First-principles data

[LDA (VWN)] 3R-MoS2 (R3m), +1% uniaxial strain along [1-100]: computed smallest valence-to-conduction band gap at the same k-point = 1.746 eV